crystal  system  functional  remark  net Ru gain per ALD cycle at a substrate temperature of 400 °C [atoms/nm²]
thermal ALD of Ru on Ru(0001) from Ru(cod)(CO)3, then O3, then H2  doses: 10 Pa for 2 s then 100 Pa for 10 s then 100 Pa for 10 s, with 5 s purges, cod: 1,5-cyclooctadiene  a mean-field microkinetic model on RPBE//rev-vdW-DF2 (worse than guessing on published processes)  this model missed its lab check; the model has no sink for the precursor's carbon, so any that stays limits growth; no growth of Ru; that may be false, as this functional puts deposition too far uphill; the cycles swing, perhaps falsely, and their mean is taken  0.018